Calculated properties

ScAuIn (P-62m)
functional: DFT-r2SCAN
calculated energy band gap: 0.00 eV

LiSrBO3 (C2/m)
functional: DFT-HSE06
calculated energy band gap: 5.85 eV
expt.: LiSrBO3 (P21/c): optical gap 5.81 eV (powder, Gd-doped phosphor study, sol-gel, diffuse reflectance)

Ba3Fe8Ge2As6 (Amm2)
functional: DFT-r2SCAN
calculated energy band gap: 0.05 eV

Mg2ZnN2 (P6_3/mmc)
functional: DFT-HSE06
calculated energy band gap: 1.48 eV

CsBrCl (I4/mmm)
functional: DFT-HSE06
calculated energy band gap: 3.30 eV

Ca2TiF6 (P-3m1)
functional: DFT-HSE06
calculated energy band gap: 3.25 eV

Li3MnCr2O6 (P-1)
functional: r2SCAN+U
calculated energy band gap: 1.88 eV

NFO (P-1)
functional: r2SCAN+U
calculated energy band gap: 2.00 eV

NaFe2O3F (Cm)
functional: DFT-r2SCAN
calculated energy band gap: 0.96 eV

Rb2MgCrF6 (I4/mmm)
functional: r2SCAN+U
calculated energy band gap: 2.43 eV

Na2ZnTiO4 (P1)
functional: DD-r2SCANH with spin-orbit coupling
calculated energy band gap: 6.84 eV

gallium(II) selenide (C2/m)
functional: DD-r2SCANH with spin-orbit coupling
calculated energy band gap: 2.88 eV
expt.: GaSe (phase not stated): band gap 2.0 eV

Zr3N3SBr (Cmcm)
functional: DFT-r2SCAN
calculated energy band gap: 1.94 eV

CaTcO3 (Pnma)
functional: DFT-r2SCAN
calculated energy band gap: 1.36 eV

Pt4Se3S (P-42m)
functional: DFT-HSE06
calculated energy band gap: 1.14 eV

trisodium vanadate (Pmn2_1)
functional: DFT-HSE06
calculated energy band gap: 5.75 eV